Simulation summary

CaY3Co4C4 (P-42m) by r²SCAN → bulk modulus K 123 GPa
NbS (P-6m2) by r²SCAN → bulk modulus K 189 GPa